Calculated properties

I4MoOTl in No. 1, neutral vacant iodine site (site 2 of 2), 28-atom cell; HISS (remark: not the ground state); calculated widest gap near the Fermi level: 1.473 eV; calculated gap between filled and empty levels: 1.473 eV; net spin moment of the cell: 5 μB; largest spin moment on one atom: 1.052 μB
Al3In2N8Sc3 in No. 160; HSE06; calculated widest gap near the Fermi level: 1.943 eV; calculated gap between filled and empty levels: 1.943 eV
Ge5HfN8 in No. 166, neutral hydrogen in an interstitial position, 28-atom cell; AM05; calculated widest gap near the Fermi level: 0.873 eV; calculated gap between filled and empty levels: 0.000 eV
As3In5S3 in No. 6, tin-on-indium substitution (next to 4 As), 1 in 15; HSE06; calculated widest gap near the Fermi level: 0.869 eV; calculated gap between filled and empty levels: 0.000 eV
gadolinium pyrosilicate in No. 12, indium-on-silicon substitution, 1 in 6; PBE0 (remark: doubtful: the result may owe much to the strain of another method's geometry); calculated widest gap near the Fermi level: 5.131 eV; calculated gap between filled and empty levels: 1.369 eV
Ruddlesden-Popper barium orthostannate in No. 139, yttrium-on-barium substitution, 1 in 10; r2SCAN+SOC (remark: doubtful: a missing or small moment may come from starting with too little spin, or none); calculated widest gap near the Fermi level: 2.698 eV; calculated gap between filled and empty levels: 0.000 eV
MgPb3Sn2Se6 in P3m1; PBE0 (remark: doubtful); calculated widest gap near the Fermi level: 0.953 eV; calculated gap between filled and empty levels: 0.953 eV
Al2As3In4P3 in No. 156, iron-on-aluminum substitution (site 1 of 2), 1 in 8; HSE06; calculated widest gap near the Fermi level: 0.804 eV; calculated gap between filled and empty levels: 0.804 eV; net spin moment of the cell: 5 μB; largest spin moment on one atom: 3.796 μB
Cu2HgO4 in No. 88, zinc-on-mercury substitution, 1 in 4; r2SCAN; calculated widest gap near the Fermi level: 0.476 eV; calculated gap between filled and empty levels: 0.476 eV
silica in No. 12, magnesium-on-silicon substitution (site 1 of 2), 1 in 12; HSE06; calculated widest gap near the Fermi level: 5.595 eV; net spin moment of the cell: 2 μB; largest spin moment on one atom: 0.341 μB [observed: undoped SiO2 (amorphous, fused silica): band gap = 9.0 eV (298 K)]
HgTe3Zn2 in No. 8, bromine-on-tellurium substitution (site 1 of 6), 1 in 18; r2SCAN; calculated widest gap near the Fermi level: 0.854 eV; calculated gap between filled and empty levels: 0.000 eV
Al3As2In2P3 in No. 8, tin-on-phosphorus substitution (next to 4 Al), 11.1% Sn; HSE06; calculated widest gap near the Fermi level: 1.356 eV; calculated gap between filled and empty levels: 0.000 eV
CaFH2Rb in No. 123, potassium-on-rubidium substitution, 1 in 6; DD-r2SCANH; calculated widest gap near the Fermi level: 5.961 eV; calculated gap between filled and empty levels: 5.961 eV
stannite copper cadmium germanium selenide; PBE0-1/3; calculated widest gap near the Fermi level: 2.264 eV; calculated gap between filled and empty levels: 2.264 eV [observed: band gap = 1.29 eV (stannite, 300 K, indirect)]
NSbSr2Zn in No. 11; r2SCANh; calculated widest gap near the Fermi level: 1.187 eV; calculated gap between filled and empty levels: 1.187 eV
CdCr2H4K2O10 in No. 2, cesium-on-potassium substitution, 25% Cs; RS-DDH; calculated widest gap near the Fermi level: 5.925 eV; calculated gap between filled and empty levels: 5.925 eV
Cd3Se2Te2Zn in No. 25, gallium-on-cadmium substitution (site 1 of 3), 1 in 12; HSE06; calculated widest gap near the Fermi level: 1.081 eV; calculated gap between filled and empty levels: 0.000 eV
As2S4Sr in No. 1, neutral vacant sulfur site (site 3 of 4), 35-atom cell; DD-r2SCANH; calculated widest gap near the Fermi level: 2.542 eV; calculated gap between filled and empty levels: 2.542 eV
HP2-silicon disulfide, lithium-on-silicon substitution (site 2 of 3), 1 in 12; HSE06 (remark: doubtful); calculated widest gap near the Fermi level: 1.569 eV
Ga4GeN6Zn in No. 8; QSGW; calculated widest gap near the Fermi level: 3.322 eV; calculated gap between filled and empty levels: 3.322 eV
calcium selenate in No. 64, nitrogen-on-oxygen substitution (site 1 of 3), 1 in 16; HSE06; calculated widest gap near the Fermi level: 2.813 eV; calculated gap between filled and empty levels: 2.813 eV; net spin moment of the cell: 1 μB; largest spin moment on one atom: 0.634 μB
Se2Te, polonium-on-tellurium substitution in a sheet, 1 in 12; WC (remark: doubtful: the cells may differ in a second way, such as a distortion that only some of them made, so their differences needn't come from the stated change); calculated widest gap near the Fermi level: 1.533 eV; calculated gap between filled and empty levels: 1.533 eV
B1 zinc oxide, calcium-on-zinc substitution, 1 in 27; PBE0-1/3; calculated widest gap near the Fermi level: 4.442 eV; calculated gap between filled and empty levels: 4.442 eV [observed: undoped ZnO (P63mc): band gap = 3.2 eV (300 K)]
MgHgZn3Te5 in Cm, neutral Mg-on-Zn antisite (site 2 of 3), 30-atom cell; sX-LDA; calculated widest gap near the Fermi level: 1.194 eV; calculated gap between filled and empty levels: 1.194 eV
O11Sn4Sr4 in No. 6, silicon-on-tin substitution (5-fold site), 1 in 8; evGW0@r2SCAN; calculated widest gap near the Fermi level: 2.828 eV; calculated gap between filled and empty levels: 2.828 eV
Bi3InTe6 in No. 8; HSE06+D3(BJ) (remark: doubtful); calculated widest gap near the Fermi level: 0.252 eV; calculated gap between filled and empty levels: 0.252 eV
BaF6V2 in No. 162, neutral vacant vanadium site, 27-atom cell; PBEsol (remark: not the ground state); calculated widest gap near the Fermi level: 1.537 eV; calculated gap between filled and empty levels: 0.000 eV
CaTi2O4-type magnesium aluminate, silver-on-aluminum substitution, 1 in 12; DD-RSH-CAM; calculated widest gap near the Fermi level: 4.251 eV; calculated gap between filled and empty levels: 3.659 eV
Zn3Mo2O9 in P21/m, Fe substituting for Mo (site 2 of 2), 1 in 4; PBEsol+SOC; calculated widest gap near the Fermi level: 0.846 eV; calculated gap between filled and empty levels: 0.846 eV
gahnite (zinc aluminate), calcium-on-zinc substitution, 1 in 8; AM05; calculated widest gap near the Fermi level: 4.154 eV; calculated gap between filled and empty levels: 4.154 eV
Mg2HgZn2Se5 in I-4m2, I substituting for Se (next to 4 Mg), 1 in 25; HSE06; calculated widest gap near the Fermi level: 1.658 eV; calculated gap between filled and empty levels: 0.000 eV
wurtzite beryllium oxide, platinum-on-beryllium substitution, 1 in 18; HSE06; calculated widest gap near the Fermi level: 2.299 eV; calculated gap between filled and empty levels: 2.280 eV; net spin moment of the cell: 2 μB [observed: undoped BeO (P63mc): band gap = 10.6 eV]